## (11-21) GaNiHf surface [P-62m]
r2SCAN results
r²SCAN adsorption energy of F: -2.226 eV

## CuAu-ordered Ga2SbAs [P-4m2], Sn on Ga's site
a hydrogen-like model (on r²SCAN+rVV10's band mass) results
remark: a hydrogen-like estimate
deepest defect level from the nearest band edge (HSE06): 0.00 eV
E_C − E_D for Sn (HSE06): 0.00 eV

## (001) VSiAs surface [P4/nmm]
r2SCAN results
remark: on (001), next to As
r2SCAN E_act for surface dissociation of H2 (gas-phase initial state): 1.094 eV
dissociative chemisorption energy of H2 with fragments on neighbouring sites at the r²SCAN level: -0.07 eV
H2 dissociation TS energy (r2SCAN): 1.09 eV

## rubidium aluminate (RbAlO2) [Fd-3m]
r²SCAN+rVV10 results
calculated band gap E_g: 4.2 eV

## LiNO2·H2O [P21/c]
r²SCAN+D4 results
shear modulus μ: 9 GPa
E: 25 GPa

## Gd2O2Te [I4/mmm], neutral O vacancy, O-rich
r2SCAN results
formation energy E_f: 6.7 eV

## Ru3Ba4O10 [Cmce]
r2SCAN results
net spin moment: 0.0 μB per atom

## (11-20) Nb5Si3B surface [P63/mcm]
PBEsol results
E_surf: 2.7 J/m^2

## (010) orthorhombic SRO surface
r2SCAN results
E_surf: 1.3 J/m^2

## Y4CS3 [Cmmm]
r²SCAN+rVV10 results
theoretical density: 4.82 g/cm3
cohesive energy: 6.27 eV/atom
DOS at the Fermi level: 0.26 per eV per atom

## Hf15CrO32 [Cm]
r2SCAN results
theoretical density: 11.40 g/cm3
energy relative to the most stable decomposition products: 143 meV atom⁻¹
cohesive energy: 7.51 eV/atom

## Ni15Co2Sc2 [R-3m]
r2SCAN results
theoretical density: 8.05 g/cm3
energy relative to the most stable decomposition products: 46 meV atom⁻¹
cohesive energy: 4.73 eV/atom
DOS at the Fermi level: 0.96 per eV per atom